First-principles data

Within DD-RSH-CAM, the B(i) defect in gallium(III) antimonide (remark: the guest may have taken a host atom's site) is found to have a distance from the B atom to its nearest neighbour, Sb (charge +1) of 2.34 Å.